Calculated properties

DFT (r2SCAN) gives Rh on Ga's site in α-Ga2O3 (R-3c) a nearest-neighbour distance d_NN of Rh (neighbour: O), charge +3 of 1.89 angstrom, a Rh off-site displacement, q = +3 of 0.14 angstrom, a nearest-neighbour distance d_NN of Rh (neighbour: O), charge +2 of 1.92 angstrom, a Rh off-site displacement, q = +2 of 0.13 angstrom, a nearest-neighbour distance d_NN of Rh (neighbour: O), charge +1 of 1.97 angstrom and a Rh off-site displacement, q = +1 of 0.12 angstrom.